Compound & Case & Method & Remark & Adsorption energy for molecular (undissociated) adsorption, negative if favourable [eV] \\
\hline
OH-terminated amorphous SiO2 (4.1 OH nm⁻²) & tetrakis(dimethylamido)hafnium adsorbed on a full inhibitor layer of butylphosphonic acid (bound by BuPO3H2 + OH* → PC4H10O3* + H2O; 3.4 per nm²), less one molecule per cell,, supercell area of 1.45 nm² & optB88-vdW//r²SCAN+rVV10 & not checked against measurements; one patch of a glass that a learned potential made; the slab has a lower form & -1.76 \\
bare W(110) & Mo(CO)6 adsorbed on a full inhibitor layer of bis(dimethylamino)dimethylsilane (bound by SiMe2(NMe2)2 → SiC4H12N* + C2H6N*; 1.3 per nm²), less one molecule per cell,, 1.48 nm² cell & r²SCAN+rVV10 & not checked against measurements; the adsorbed molecule has taken so much charge that it has all but reacted & -5.24 \\
Ru(0001) (clean surface) & MoCl5 adsorbed on a full inhibitor layer of aniline (bound by aniline → C6H6N* + ½ H2; 1.9 per nm²), less one molecule per cell,, supercell area of 1.57 nm² & optB88-vdW//r²SCAN+rVV10 & not checked against measurements & -5.38 \\